Calculated properties

Within LDA, WS2O (P4/mmm) (remark: doubtful: it includes the strain energy of another functional's geometry) is found to have an energy relative to the composition-weighted average of WO3 and WS3 in their Pm-3m forms of -7.848 meV atom⁻¹. W2S3O3 (Fmmm) was studied in r2SCAN (remark: doubtful: the cell and its end members may not have kept one structure), where its energy relative to the composition-weighted average of WO3 and WS3 in their Pm-3m forms equals 69.97 meV atom⁻¹. W2S5O (I4/mmm) was studied in SCAN (remark: doubtful: it includes the strain energy of another functional's geometry), where its energy relative to the composition-weighted average of WO3 and WS3 in their Pm-3m forms equals 44.63 meV atom⁻¹.